First-principles data

| compound | symmetry | system | theory | remark | DOS within ~0.4 eV of E_F [states/eV per atom] |
|---|---|---|---|---|---|
| Ca2TiPt3Si4 | P-4m2, No. 115 | - | HSE03 | - | 0.399 |
| ordered Ta8Al0.5Ga0.5 | C2/m, No. 12 | - | r2SCAN meta-GGA | - | 0.887 |
| Sc8As3Se4 | C2/m, No. 12 | Ga substituting for As (GaAs) (site 2 of 2), 1/6 substitution | HSE06 hybrid DFT | - | 0.355 |
| NbIr7 | Fm-3m, No. 225 | - | HISS | - | 0.498 |
| ordered SrPd2P1.5Sb0.5 | P-4m2, No. 115 | Cd substituting for Sb (CdSb), 1/4 substitution | r2SCAN meta-GGA | - | 0.479 |
| Au7AgIn2Sn2 | C2/m, No. 12 | Bi substituting for Sn (BiSn), 1/4 substitution | r2SCAN meta-GGA | doubtful | 0.346 |
| MgPtTe | F-43m, No. 216 | I substituting for Te (ITe), 1/8 substitution | revTPSS | - | 0.224 |
| BaMgN4 | C2, No. 5 | - | r2SCAN meta-GGA | - | 0.524 |